Calculated properties

Compound; Symmetry; Functional; Remark; Formation energy referenced to the P4/mmm phases of Sr2TiRuO6 and Ba2TiRuO6 [meV per atom]
tetragonal BaSrTiRuO6; P4mm, tetragonal; DFT (PBE); doubtful: the cell and its end members may not have kept one structure; 0.138